formula; symmetry; case; method; reflectance at 589 nm [%]; refractive index at 589 nm; extinction coefficient at 589 nm; refractive index at 193 nm; extinction coefficient at 193 nm
barium thallium oxide Ba₃Tl₂O₆; I4/mmm, #139; in the unit cell of Ba₃In₂O₆; DFT-PBEsol; 17.96; 2.386; 0.410; 2.045; 1.092